First-principles data

Task: estimate the transition-state theory on HSE06-D3(BJ)//r2SCAN+rVV10 result for the reaction O-H* + InMe3 → O-InMe2* + CH4 (first ligand exchange) on α-quartz SiO2(0001) carrying 9.7 geminal silanols per nm² of surface (1.44 nm² surface cell) (remark: r2SCAN+rVV10 missed its lab check on barriers).
Answer: log k (base 10, s⁻¹) referenced to the adsorbed state, T = 300 °C 8.0 and log k (base 10, s⁻¹) referenced to the adsorbed state, T = 400 °C 8.6

Task: estimate the transition-state theory on HSE06-D3(BJ)//r2SCAN+rVV10 result for the etch step (*Si)3SiBr + H2O(g) + H2O(g) → (*Si)3Si(OH) + HBr(g) + H2O(g) (H2O replacing Br, with a second H2O as the proton's relay) on Si(111), with one Br on each top Si atom (1.15 nm² cell) (remark: r2SCAN+rVV10 missed its lab check on barriers).
Answer: decadic logarithm of the barrier-crossing rate constant in s⁻¹ from the adsorbed state at 25 °C -18.6, decadic logarithm of the barrier-crossing rate constant in s⁻¹ from the adsorbed state at 250 °C -7.5 and decadic logarithm of the barrier-crossing rate constant in s⁻¹ from the adsorbed state at 600 °C -1.7

Task: estimate the transition-state theory on RPBE//r2SCAN+rVV10 result for the reaction NH* → N* + H* (decomposition of an adsorbed fragment; the group's H moves to a surface Ge atom that is two bonds from its site) bridging the two atoms of one dimer (Si and Si) on otherwise clean Si0.5Ge0.5(001)-(2×1) coherently strained to Si (−2.0% strain) (2.36 nm² surface cell) (remark: r2SCAN+rVV10 missed its lab check on barriers; one random arrangement of the alloy).
Answer: base-10 logarithm of the barrier-crossing rate constant in s⁻¹ at 400 °C -0.2, base-10 logarithm of the barrier-crossing rate constant in s⁻¹ at 600 °C 2.9, base-10 logarithm of the barrier-crossing rate constant in s⁻¹ at 800 °C 4.8 and base-10 logarithm of the barrier-crossing rate constant in s⁻¹ at 1000 °C 6.1